Calculated properties

- Na2Cu2S3 in C2/m: r2SCAN meta-GGA smallest sulfur–sulfur separation d_min 2.15 Å, shortest Cu–S bond length 2.29 Å, shortest Na–S bond length 2.77 Å
- Rb2SnI2Br4 in I4/m: r²SCAN+rVV10 shortest Sn–Br bond length 2.63 Å, shortest Sn–I bond length 2.85 Å, shortest Rb–Br bond length 3.60 Å
- ScVPd14 in P4/mmm: r2SCAN meta-GGA smallest palladium–palladium separation d_min 2.73 Å, shortest V–Pd bond length 2.73 Å, shortest Sc–Pd bond length 2.76 Å
- Ca2Ni4AlSi3 in P-4m2: r2SCAN meta-GGA shortest Ni–Si bond length 2.31 Å, shortest Ni–Al bond length 2.39 Å, shortest Ca–Ni bond length 3.03 Å
- Cs2TiOF4 in Cmcm: r2SCAN meta-GGA shortest Ti–O bond length 1.67 Å, shortest Ti–F bond length 1.91 Å, shortest Cs–F bond length 3.01 Å, shortest Cs–O bond length 3.09 Å
- CsZn2TlSb2 in P-3m1: r²SCAN+rVV10 shortest Zn–Sb bond length 2.61 Å, shortest Zn–Tl bond length 3.50 Å, shortest Cs–Sb bond length 3.95 Å
- CoP4O12 in P-1: r²SCAN+U shortest P–O bond length 1.48 Å, shortest Co–O bond length 1.93 Å
- La3Zn4Al2 in C2/m: r2SCAN meta-GGA shortest Zn–Al bond length 2.59 Å, shortest La–Zn bond length 3.15 Å
- Mn2Ni2GeSi in Pmc21: r2SCAN meta-GGA shortest Ni–Si bond length 2.24 Å, shortest Ni–Ge bond length 2.33 Å, shortest Mn–Si bond length 2.49 Å
- Hf2InB2 in Cmmm: r2SCAN meta-GGA smallest boron–boron separation d_min 1.72 Å, shortest Hf–B bond length 2.41 Å, smallest indium–indium separation d_min 3.11 Å
- Mg2RuB6 in Pbam: r2SCAN meta-GGA smallest boron–boron separation d_min 1.71 Å, shortest Ru–B bond length 2.27 Å, shortest Mg–B bond length 2.45 Å
- Ca2Si3 in Cmcm: r2SCAN meta-GGA smallest silicon–silicon separation d_min 2.30 Å, shortest Ca–Si bond length 3.05 Å
- Tl3CeF6 in P21/c: r²SCAN+U shortest Ce–F bond length 2.30 Å, shortest Tl–F bond length 2.63 Å
- La6Sn2SbSe3 in C2/m: r²SCAN+rVV10 shortest La–Se bond length 3.14 Å, shortest La–Sn bond length 3.17 Å, shortest La–Sb bond length 3.20 Å
- D022-TiGa3: r2SCAN meta-GGA smallest gallium–gallium separation d_min 2.66 Å, shortest Ti–Ga bond length 2.66 Å
- BaSr4S5 in Immm: r²SCAN+rVV10 shortest Sr–S bond length 2.99 Å, shortest Ba–S bond length 3.05 Å
- Sr5Ca3Mn7TiO24 in Cm: r²SCAN+U shortest Mn–O bond length 1.85 Å, shortest Ti–O bond length 1.90 Å, shortest Ca–O bond length 2.39 Å, shortest Sr–O bond length 2.48 Å
- PrTiGe in P4/nmm: r2SCAN meta-GGA shortest Ti–Ge bond length 2.73 Å, shortest Pr–Ge bond length 3.11 Å
- Tl2VI4Cl2 in C2/m: r²SCAN+U+rVV10 shortest V–Cl bond length 2.21 Å, shortest V–I bond length 2.78 Å, shortest Tl–I bond length 3.49 Å
- Rb3CrS3 in P-1: r²SCAN+rVV10 shortest Cr–S bond length 2.25 Å, shortest Rb–S bond length 3.18 Å
- HgMnBr4 in R-3m: r²SCAN+U+rVV10 shortest Mn–Br bond length 2.72 Å, shortest Hg–Br bond length 2.81 Å
- Ba2PdAg3Bi4 in P-4m2: r²SCAN+rVV10 shortest Ag–Bi bond length 2.79 Å, shortest Pd–Bi bond length 2.84 Å, shortest Ba–Pd bond length 3.68 Å
- Hf5Co2Pt in I4/mcm: r2SCAN meta-GGA smallest cobalt–cobalt separation d_min 2.48 Å, shortest Hf–Co bond length 2.57 Å, shortest Hf–Pt bond length 2.83 Å
- Hf4Fe2In3Sn2 in P2/m: r2SCAN meta-GGA smallest iron–iron separation d_min 2.55 Å, shortest Hf–Fe bond length 2.61 Å, shortest Fe–In bond length 2.81 Å, shortest Fe–Sn bond length 2.82 Å, smallest indium–indium separation d_min 2.96 Å
- Sc2MoAl3 in R-3m: r2SCAN meta-GGA shortest Mo–Al bond length 2.67 Å, shortest Sc–Al bond length 3.08 Å
- ZrFeNi in Imma: r2SCAN meta-GGA smallest iron–iron separation d_min 2.44 Å, shortest Fe–Ni bond length 2.48 Å, shortest Zr–Ni bond length 2.88 Å
- Ca3Ag4In7 in C2/m: r2SCAN meta-GGA shortest Ag–In bond length 2.75 Å, shortest Ca–Ag bond length 3.26 Å
- Sc2CuZn2 in C2/m: r2SCAN meta-GGA shortest Cu–Zn bond length 2.46 Å, shortest Sc–Cu bond length 2.74 Å
- Cs3PaF8 in C2/c: r2SCAN meta-GGA shortest Pa–F bond length 2.21 Å, shortest Cs–F bond length 2.94 Å
- FrCrP2S7 in C2: r²SCAN+rVV10 shortest P–S bond length 2.01 Å, shortest Cr–S bond length 2.41 Å, shortest Fr–S bond length 3.57 Å
- Li2TlAsS4 in I-42m: r2SCAN meta-GGA shortest As–S bond length 2.18 Å, shortest Li–S bond length 2.55 Å, shortest Tl–S bond length 3.15 Å
- TlAgLaCl5 in C2/c: r²SCAN+rVV10 shortest Ag–Cl bond length 2.56 Å, shortest La–Cl bond length 2.75 Å, shortest Tl–Cl bond length 3.09 Å